DFT results

With PBE0-D3(BJ)//ωB97X-D3(BJ), we obtain for Sn(CH3)I3 + HI → SnI4 + CH4 (gas-phase protonolysis) a reaction enthalpy at 298 K of -105.1 kJ/mol.

With HSE06 hybrid DFT, we obtain for substitutional Os on the Al site (Os_Al) in wurtzite AlN (charge -1, spin 1, about C3v symmetry, nucleus: Os with 4 N at 2.11 to 2.17 Å, part of the defect and with the most spin) (remark: transition-metal guests' couplings missed their lab check; the orbital term is left out, and may be large; the isotropic part lacks core polarization; in a test radical the isotropic part was over 25% off the all-electron value) an axial ¹⁸⁹Os hyperfine coupling b (A∥ = a + 2b) of -79.5 MHz.

Calculations on interstitial Au in 4H-SiC (P63mc) (4H polytype, charge +1, no free-carrier scattering, 1e20 defects/cm³) with r2SCAN + T-matrix and Boltzmann transport (remark: this method missed its lab check on dopants that give free carriers; the defect's scattering is probably a little low; rough, as a distortion around the defect is nearly unstable; its structure depends on the supercell's size) yield a lattice thermal conductivity at 300 K (perpendicular to c) of 101 W/(m K) and a lattice thermal conductivity at 300 K (along c) of 95.1 W/(m K).

Calculations on an O atom (neighbours Ga at 1.87 Å (which has 4 O), Ga at 1.90 Å (5 O), Zn at 2.00 Å (4 O)) in amorphous In-Ga-Zn oxide (In:Ga:Zn = 1:4:1) (defect-free, quenched sample 4, 1 eV broadening, energy scale calibrated to ZnO's measured peak) with r2SCAN with a full core hole (remark: such values missed their lab check; a learned potential made the glass) yield an onset of the O K-edge absorption (where the cross-section reaches 0.25 Mb) of 532.73 eV, a centroid of the O K-edge absorption (over 528 to 548 eV) of 538.63 eV, a peak energy of the O K-edge absorption (1st of 3 peaks) of 534.2 eV, a peak energy of the O K-edge absorption (2nd of 3 peaks) of 538.6 eV and a peak energy of the O K-edge absorption (3rd of 3 peaks) of 545.3 eV.

With rev-vdW-DF2, we obtain for WO2Cl2 adsorbed on the silicon-terminated (112) face of tetragonal WSi2 already covered with 8.0 chlorine atoms per square nanometer (1.24 nm² cell) (remark: the surface itself rearranges; the layer rearranges into a higher form than its reference, and a lower one may exist; an adsorbed state may be short-lived; the layer has a lower arrangement that the search missed; may include a further rebuilding of the surface) a longest W-O bond length within the adsorbate of 2.13 Å.

With RPBE ΔSCF on r2SCAN+rVV10 geometries, we obtain for a C atom (bonded to 3 H and C; C-C 1.53 Å; one of 3 alike) of intact adsorbed Hf(NEtMe)4 on Mo(110), with half a layer of O in threefold hollows (2×1) (coverage 0.55 per nm²) (remark: not checked against measurements; at best metastable, as a reacted form is lower) a core-level C 1s binding-energy shift (relative to C bonded to 3 H and C in gaseous Hf(NEtMe)4, after adding the adsorbate-free surface's work function) of -0.51 eV.

Calculations on a surface Si atom (bonded to 3 Co and 3 Si, and to I of the adsorbate; 0.1 Å below the adsorbate-free surface's top heavy atom; one of 2 alike) beside reacted SiI4 (split into I2Si (on Co and Si) and 2 × I (on Co and Si)) on clean CoSi2(111) surface with Si–Co–Si trilayer termination (coverage 0.91 per nm²) with PBEsol ΔSCF on r2SCAN+rVV10 geometries (remark: its lab check passed, but had no case like this; other products may be lower) yield a core-level Si 2p3/2 binding energy (from the Fermi level, calibrated to one measured line) of 99.53 eV and a core-level Si 2p3/2 binding-energy shift (relative to the substrate's own line) of -0.05 eV.

Calculations on the 48 In atoms in amorphous oxide of In and Ga in the atomic ratio 2:1 (defect-free, quenched sample 5) with r2SCAN with semicore states (remark: such values missed their lab check, which had only other elements; a learned potential made the glass) yield a mean size of the quadrupole coupling C_Q of ¹¹⁵In (over all) of 208 MHz, a mean size of the quadrupole coupling C_Q of ¹¹⁵In (over the 15 bonded to 5 O) of 201 MHz, a mean size of the quadrupole coupling C_Q of ¹¹⁵In (over the 29 bonded to 6 O) of 211 MHz and a mean size of the quadrupole coupling C_Q of ¹¹⁵In (over the 3 bonded to 7 O) of 170 MHz.